First-principles data

Calculations on an O vacancy (charge +1) in amorphous In-Ga-Zn oxide (In:Ga:Zn = 4:1:1) with HSE06 on r2SCAN geometries (remark: not checked against measurements; a learned potential made the glass; such forms are almost never the stable ones; most sites may ionize in a larger cell) yield a mean overall electron spin resonance rms line width due to In, Ga and H hyperfine structure across 11 sites of 268.5 mT, a square root of the second central moment of the full In, Ga and H EPR hyperfine pattern, minimum over 11 sites of 69.5 mT, a square root of the second central moment of the full In, Ga and H EPR hyperfine pattern, maximum over 11 sites of 662.0 mT and a 1σ spread over 11 sites in the rms width of the full EPR spectrum due to In, Ga and H hyperfine splittings of 163.3 mT.
With LAK on r2SCAN geometries, we obtain for an O vacancy (charge +1; the missing O was bonded to 1 Ga and 3 Zn; nearest metals Ga at 1.9 Å, Zn at 2.2 Å, Zn at 2.3 Å, Zn at 2.5 Å and Zn at 3.5 Å) in amorphous Ga-Zn oxide (Ga:Zn = 1:2) (remark: not checked against measurements; a learned potential made the glass; it may ionize in a larger cell; this form is never the stable one in HSE06) a square root of the second central moment of the full EPR spectrum due to In, Ga and H hyperfine interactions of 104.4 mT, an rms width of the whole ESR spectrum from In, Ga and H hyperfine coupling with the dominant nucleus omitted of 1.3 mT and an effective fraction of the ~160-atom cell over which the spin is delocalised (participation ratio) of 0.040.
With HSE06 on r2SCAN geometries, we obtain for an O vacancy (charge +1; the missing O was bonded to 2 Ga and 1 Zn; nearest metals Ga at 1.9 Å, Ga at 1.9 Å, Zn at 2.8 Å, Ga at 3.2 Å and Ga at 3.3 Å) in amorphous In-Ga-Zn-O (In:Ga:Zn = 1:3:2) (remark: not checked against measurements; a learned potential made the glass; this form is never the stable one in HSE06) a square root of the second central moment of the full EPR spectrum due to In, Ga and H hyperfine interactions of 49.2 mT, an rms width of the whole ESR spectrum from In, Ga and H hyperfine coupling with the dominant nucleus omitted of 25.7 mT and an effective fraction of the ~170-atom cell over which the spin is delocalised (participation ratio) of 0.041.
With HSE06 on r2SCAN geometries, we obtain for an O vacancy (charge +1; the missing O was bonded to 2 In and 1 Zn; nearest metals In at 1.5 Å, In at 2.5 Å, Zn at 2.7 Å, Ga at 3.2 Å and In at 3.5 Å) in amorphous In-Ga-Zn-O (In:Ga:Zn = 3:1:1) (remark: not checked against measurements; a learned potential made the glass; this form is never the stable one in HSE06) a square root of the second central moment of the full EPR spectrum due to In, Ga and H hyperfine interactions of 682.1 mT, an rms width of the whole ESR spectrum from In, Ga and H hyperfine coupling with the dominant nucleus omitted of 13.6 mT and an effective fraction of the ~170-atom cell over which the spin is delocalised (participation ratio) of 0.022.